Calculated properties

compound	system	functional	result
gas-phase proton-transfer reaction ZrF<sub>4</sub> + HI → ZrF<sub>3</sub>I + HF	-	ωB97X-D3(BJ)	Zr-I distance (new bond in the first product) 2.68 Å; Zr-I Mayer bond order (new bond in the first product) 1.08; Hirshfeld charge on the Zr in the first product 0.88 e; H-F distance (new bond in the second product) 0.93 Å; H-F Mayer bond order (new bond in the second product) 0.97
gaseous ZrI4⁻	doublet, anion of: zirconium tetraiodide	ωB97X-D3(BJ)	Zr-I distance (center to ligand) 2.734 Å; smallest I-Zr-I angle 105 degrees; largest I-Zr-I angle 117 degrees